Compound & Space group & Case & Method & Remark & ⁹¹Zr Fermi contact term A_iso [MHz] \\
\hline
monoclinic ZrO2 & P21/c & Ba on Zr's site, charge -1, spin 1/2, about C1 symmetry, nucleus: Zr with 7 O at 2.05 to 2.23 Å, 2.19 Å from the atom with the most spin & r2SCAN on HSE06 geometries & this charge is never the stable one; the isotropic part is numerically unsure by about 3 MHz; the isotropic part lacks core polarization; in a test radical the isotropic part was over 25% off the all-electron value & 5.49 \\